Simulation summary

At the GGA-PBEsol level, hcp nickel (space group P6$_{3}$/mmc) shows a lowest ω$_{opt}$(Γ) (< 0 if imaginary) of 141.8 cm-1.

At the DD-RSH-CAM level, monoclinic C$_{8}$H$_{20}$Cl$_{4}$Se$_{2}$Sn (space group P2$_{1}$/c) (at 0.5 GPa) shows a calculated min. direct gap of 5.409 eV.